{"compound": "N_C–H complex near the interface between SiO2 and the polar faces of 4H-SiC", "system": "3.9 Å from the SiO2/4H-SiC(0001) Si-face interface (interface 1), on the 4H-SiC side", "method": "HSE", "remark": "one site in one model", "net spin moment (charge state +1) [μB]": 1, "largest Hirshfeld spin of one atom, on Si (charge state +1) [μB]": 0.33}
{"compound": "interstitial H near the interface of SiO2 on relaxed Si0.25Ge0.75(001)", "system": "1.0 Å into amorphous SiO2 from interface 2, bonded to 1 Ge + 1 Si at charge +1 and to 1 Si at charge -1", "method": "HSE", "remark": "one site in one model; its depth differs with its charge", "net spin moment (charge state -1) [μB]": 0.00, "length of the H atom's shortest bond, to Si (charge state -1) [Å]": 1.485, "intrinsic atomic orbital (IAO) charge of the H atom (charge state -1) [e]": -0.20}
{"compound": "V_O + 2 H near the a-HfO2/a-Al2O3 interface", "system": "0.1 angstroms inside the Al2O3 (amorphous) from interface 1", "method": "HSE", "remark": "one site in one model", "net spin moment (charge state 0) [μB]": 0.00}
{"compound": "an O vacancy with added S near the interface of amorphous SiO2 on amorphous InGaZnO4", "system": "0.7 Å into the amorphous InGaZnO4 from interface 2", "method": "HSE", "remark": "one site in one model", "net spin moment (charge state +1) [μB]": 1, "length of the S atom's shortest bond, to Si (charge state +1) [Å]": 2.140, "intrinsic atomic orbital (IAO) charge of the S atom (charge state +1) [e]": -0.21, "largest Hirshfeld spin of one atom, on S (charge state +1) [μB]": 0.54}
{"compound": "carbon on the oxygen site with added hydrogen near the interface of a-Al2O3 on a-In3GaZn2O8", "system": "0.3 angstroms inside the Al2O3 (amorphous) from interface 1", "method": "HSE", "remark": "one site in one model; the passivant doesn't stay bonded at the defect", "net spin moment (charge state +7) [μB]": 0.00}
{"compound": "normal As–As bond plus one extra O atom near the interface of Al2O3 with As-terminated GaAs(001)", "system": "d = 1.0 Å into GaAs, interface 1: upper As-term. GaAs(001)/Al2O3", "method": "HSE", "remark": "one site in one model; the passivant doesn't stay bonded at the defect", "net spin moment (charge state -2) [μB]": 0.00, "length of the O atom's shortest bond, to Al (charge state -2) [Å]": 1.768, "intrinsic atomic orbital (IAO) charge of the O atom (charge state -2) [e]": -0.87}
{"compound": "a Si dangling bond (backed by two Si and one O) with added S near the interface of HfO2/SiO2 on Si(001)", "system": "0.5 Å into the Si from interface 4, the lower (001) face of Si against SiO2", "method": "HSE", "remark": "one site in one model; its depth differs with its charge", "net spin moment (charge state -1) [μB]": 0.00, "length of the S atom's shortest bond, to Si (charge state -1) [Å]": 2.021, "intrinsic atomic orbital (IAO) charge of the S atom (charge state -1) [e]": -0.68}
{"compound": "interstitial H near the interface of Al2O3 on cation-terminated In0.5Ga0.5As(001)", "system": "4.3 Å into the In0.5Ga0.5As from interface 1, the upper cation-terminated (001) face of In0.5Ga0.5As against Al2O3, bonded to 1 As at charge +1, bonded to 1 Ga at charge -1", "method": "HSE", "remark": "one site in one model", "net spin moment (charge state -1) [μB]": 0.00, "length of the H atom's shortest bond, to Ga (charge state -1) [Å]": 1.631, "intrinsic atomic orbital (IAO) charge of the H atom (charge state -1) [e]": -0.18}
{"compound": "near-interface N_O in an a-Al2O3/a-InGaZnO4 stack", "system": "site in the amorphous Al2O3 film, 2.6 Å off interface 2, CN = 2 (Al)", "method": "HSE", "remark": "one site in one model; its depth differs with its charge", "net spin moment (charge state +3) [μB]": 2, "length of the N atom's shortest bond, to O (charge state +3) [Å]": 1.242, "intrinsic atomic orbital (IAO) charge of the N atom (charge state +3) [e]": -0.09, "largest Hirshfeld spin of one atom, on N (charge state +3) [μB]": 1.12}
{"compound": "O-vacancy defect near the interface of an amorphous ZrO2 film on amorphous SiO2", "system": "site with 1 Si and 2 Zr neighbors in amorphous ZrO2, 0.6 Å away from interface 2", "method": "HSE", "remark": "one site in one model; the defect moves or rebonds away from this site", "net spin moment (charge state +2) [μB]": 0.00, "shortest distance across the vacancy, Si-Zr (charge state +2) [Å]": 3.42}
{"compound": "interstitial H near the orthorhombic Hf0.5Zr0.5O2(100)/amorphous SiO2 interface", "system": "2.3 Å into orthorhombic Hf0.5Zr0.5O2 from interface 1, bonded to 1 O in charge state +1 and to 1 Si in charge state -1", "method": "HSE", "remark": "one site in one model; its depth differs with its charge", "net spin moment (charge state -1) [μB]": 0.00, "length of the H atom's shortest bond, to Si (charge state -1) [Å]": 1.479, "intrinsic atomic orbital (IAO) charge of the H atom (charge state -1) [e]": -0.17}
{"compound": "O interstitial near the amorphous HfO2/amorphous InGaZnO4 interface", "system": "site 6.9 Å deep on the a-InGaZnO4 side of interface 2, coordination 1 In + 1 O + 1 Zn for q = 0, 1 Ga + 3 Zn for q = -2", "method": "HSE", "remark": "one site in one model", "net spin moment (charge state 0) [μB]": 0.00, "length of the O atom's shortest bond, to O (charge state 0) [Å]": 1.450, "intrinsic atomic orbital (IAO) charge of the O atom (charge state 0) [e]": -0.54}
{"compound": "carbon on the oxygen site with added hydrogen near the interface of a-HfO2 on a-InGa3Zn2O8", "system": "1.9 angstroms inside the InGa3Zn2O8 (amorphous) from interface 1", "method": "HSE", "remark": "one site in one model", "net spin moment (charge state -1) [μB]": 0.00}
{"compound": "single Ne atom on free-standing monolayer 1H-MoS2 with two S vacancies, one per face, as close together as possible", "system": "at the equilibrium physisorption geometry", "method": "r2SCAN+rVV10", "net spin moment [μB]": 0.00}
{"compound": "N vacancy near the interface of pseudomorphic Al0.5Ga0.5N on GaN(0001)", "system": "in GaN, 3.6 Å from interface 2 (GaN (000-1), N face, against Al0.5Ga0.5N), 4 Ga neighbours", "method": "HSE", "remark": "one site in one model", "net spin moment (charge state +1) [μB]": 0.00, "shortest distance across the vacancy, Ga-Ga (charge state +1) [Å]": 3.19}
{"compound": "WS2 (2H, freestanding monolayer, 2% biaxial tension) with P in place of one S atom", "method": "HSE", "remark": "such sites, shapes and spins missed their lab check", "net spin moment (charge +1) [μB]": 0.0, "distance from the P atom to its nearest neighbour, W (charge +1) [Å]": 2.40, "Bader charge of the P atom (charge +1) [e]": -0.52, "net spin moment (charge 0) [μB]": 1, "distance from the P atom to its nearest neighbour, W (charge 0) [Å]": 2.40, "Bader charge of the P atom (charge 0) [e]": -0.53}
{"compound": "oxygen vacancy near the HfO2/Ge(001) interface", "system": "in a-HfO2 at a distance of 3.4 Å from interface 1, where the upper Ge(001) surface meets HfO2, at a position bonded to 3 Hf", "method": "HSE", "remark": "one site in one model", "net spin moment (charge state +2) [μB]": 0.00, "shortest distance across the vacancy, Hf-Hf (charge state +2) [Å]": 3.97}
{"compound": "Si on Se's site in free-standing monolayer GaSe", "method": "HSE", "remark": "such sites, shapes and spins missed their lab check", "net spin moment (charge 0) [μB]": 0.0, "distance from the Si atom to its nearest neighbour, Ga (charge 0) [Å]": 2.40, "Bader charge of the Si atom (charge 0) [e]": 0.10, "net spin moment (charge -1) [μB]": 1, "distance from the Si atom to its nearest neighbour, Ga (charge -1) [Å]": 2.36, "Bader charge of the Si atom (charge -1) [e]": -0.23}
{"compound": "lone H atom on free-standing monolayer h-BN with a four-atom defect hole consisting of one N site and its three neighbouring sites", "system": "at its landing site", "method": "rev-vdW-DF2 on r2SCAN+rVV10 geometries", "remark": "bonds of the sheet break open", "net spin moment [μB]": 1}
{"compound": "O vacancy with 2 N in place of 2 O beside it near the interface of amorphous Al2O3 on amorphous SiO2", "system": "1.2 angstroms inside the Al2O3 (amorphous) from interface 1", "method": "HSE", "remark": "one site in one model", "net spin moment (charge state +1) [μB]": 1, "largest Hirshfeld spin of one atom, on N (charge state +1) [μB]": 0.75}
{"compound": "substitutional S on the O site near the interface of amorphous HfO2 on monolayer WS2", "system": "site in the amorphous HfO2 film, 6.0 Å off interface 1, CN = 3 (Hf)", "method": "HSE06+D3(BJ)", "remark": "one site in one model", "net spin moment (charge state 0) [μB]": 0.00, "length of the S atom's shortest bond, to Hf (charge state 0) [Å]": 2.439, "intrinsic atomic orbital (IAO) charge of the S atom (charge state 0) [e]": -0.41}
{"compound": "near-interface N_O in an a-Al2O3/a-InGa3Zn2O8 stack", "system": "site with 2 Ga and 1 In neighbors in amorphous InGa3Zn2O8, 1.1 Å away from interface 1", "method": "HSE", "remark": "one site in one model", "net spin moment (charge state +2) [μB]": 1, "length of the N atom's shortest bond, to O (charge state +2) [Å]": 1.335, "intrinsic atomic orbital (IAO) charge of the N atom (charge state +2) [e]": -0.28, "largest Hirshfeld spin of one atom, on N (charge state +2) [μB]": 0.62}
{"compound": "O vacancy near the a-Al2O3/monolayer-WSe2 interface", "system": "site in the amorphous Al2O3 film, 1.7 Å off interface 1, CN = 3 (Al)", "method": "HSE06+D3(BJ)", "remark": "one site in one model", "net spin moment (charge state +2) [μB]": 0.00, "shortest distance across the vacancy, Al-Al (charge state +2) [Å]": 3.39}
{"compound": "Se vacancy with added NH near the interface of amorphous HfO2 on monolayer WSe2", "system": "located in the single layer of WSe2, 1.6 Å off interface #1", "method": "HSE06+D3(BJ)", "remark": "one site in one model; the passivant doesn't stay bonded at the defect", "net spin moment (charge state -2) [μB]": 0.00}
{"compound": "carbon on the oxygen site with added hydrogen near the interface of a-HfO2 on a-InGaZn4O7", "system": "6.2 angstroms inside the InGaZn4O7 (amorphous) from interface 1", "method": "HSE", "remark": "one site in one model", "net spin moment (charge state +7) [μB]": 0.00}
{"compound": "V_C near the interface of Al2O3 on the 4H polytype of SiC, (0001) face", "system": "4H-SiC(000-1) C face against Al2O3, interface 2, 5.9 Å into the 4H-SiC, 4 Si nearest neighbours", "method": "HSE", "remark": "one site in one model", "net spin moment (charge state +1) [μB]": 1, "shortest distance across the vacancy, Si-Si (charge state +1) [Å]": 2.91, "largest Hirshfeld spin of one atom, on Si (charge state +1) [μB]": 0.20}
{"compound": "Ge vacancy near the SiO2/Si0.5Ge0.5(001) interface (Si0.5Ge0.5 strained to Si)", "system": "9.1 angstroms inside the Si0.5Ge0.5 from interface 2, at a site with 2 Ge and 2 Si bonds", "method": "HSE", "remark": "one site in one model", "net spin moment (charge state -2) [μB]": 0.00, "shortest distance across the vacancy, Si-Si (charge state -2) [Å]": 2.61}
{"compound": "Hf on Si's site near the interface of monoclinic HfO2(001) on amorphous SiO2", "system": "2.6 Å into the amorphous SiO2 from interface 2, at a site bonded to 4 O", "method": "HSE", "remark": "one site in one model; its depth differs with its charge", "net spin moment (charge state +2) [μB]": 0.00, "length of the Hf atom's shortest bond, to O (charge state +2) [Å]": 1.956, "intrinsic atomic orbital (IAO) charge of the Hf atom (charge state +2) [e]": 1.67}
{"compound": "an O vacancy near the interface of Hf0.5Zr0.5O2/SiO2 on Si(001)", "system": "2.1 Å into the amorphous SiO2 from interface 2, the first interface of SiO2 with Hf0.5Zr0.5O2, at a site bonded to 2 Si", "method": "HSE", "remark": "one site in one model", "net spin moment (charge state +1) [μB]": 1, "shortest distance across the vacancy, Si-Si (charge state +1) [Å]": 5.11, "largest Hirshfeld spin of one atom, on Si (charge state +1) [μB]": 0.66}
{"compound": "N on O's site near the interface of Al2SiO5 on GaN(0001)", "system": "0.8 Å into the amorphous Al2SiO5 from interface 1, the Ga face, (0001), of GaN against Al2SiO5, at a site bonded to 2 Al + 1 Ga", "method": "HSE", "remark": "one site in one model", "net spin moment (charge state 0) [μB]": 1, "length of the N atom's shortest bond, to Al (charge state 0) [Å]": 1.875, "intrinsic atomic orbital (IAO) charge of the N atom (charge state 0) [e]": -0.68, "largest Hirshfeld spin of one atom, on N (charge state 0) [μB]": 0.77}
{"compound": "V_O near the interface of nitrided SiO2 on Si(001)", "system": "site in the amorphous SiO2 film, 1.1 Å off interface 1, CN = 2 (Si)", "method": "HSE", "remark": "one site in one model", "net spin moment (charge state +1) [μB]": 1, "shortest distance across the vacancy, Si-Si (charge state +1) [Å]": 4.48, "largest Hirshfeld spin of one atom, on Si (charge state +1) [μB]": 0.64}
{"compound": "In vacancy near the interface of pseudomorphic In0.5Ga0.5As on InP(001)", "system": "distance from interface 1 into InP = 6.7 Å, 4 bonds to P", "method": "HSE", "remark": "one site in one model", "net spin moment (charge state -3) [μB]": 0.00, "shortest distance across the vacancy, P-P (charge state -3) [Å]": 3.67}